First-principles data

- Rh(EtCp)(CO)2 adsorbed on Rh(111) precovered with 7.6 O per nm², 1.57 nm² cell: RPBE//rev-vdW-DF2 (remark: the same calculation in rev-vdW-DF2 missed its lab check on clean surfaces; the layer rearranges into a higher form than its reference, and a lower one may exist; the layer has a lower arrangement that the search missed; the search may have missed a lower arrangement of the layer) adsorption energy (negative if bound) -0.31 eV
- C-type yttria, hafnium at the yttrium position (Hf$_\text{Y}$), charge 0, spin 1/2, on the Y site with 6 O at a mean 2.28 Å, about C1 symmetry, nucleus: O with 4 Y at 2.22 to 2.29 Å, 2.24 Å from the atom with the most spin: PBEsol on HSE06 geometries isotropic ¹⁷O hyperfine coupling a -13.3 MHz, axial ¹⁷O hyperfine coupling b (A∥ = a + 2b) -2.92 MHz, quadrupole coupling eQVzz/h of ¹⁷O -0.85 MHz, net spin on the atom (in its Voronoi cell) 0.059 electrons